Calculated properties

formula & space group & functional & remark & result \\
\hline
Ge2Si3C3Sn2 & R3m & PBEsol & doubtful: the k-mesh, or the interpolation on it, may be too coarse & density of states within about 0.2 eV of the Fermi level 0.082 states/eV per atom \\
tetragonal La$_4$InSnGe$_4$ & P4/m & r2SCAN & - & energy of formation -0.9 eV per atom \\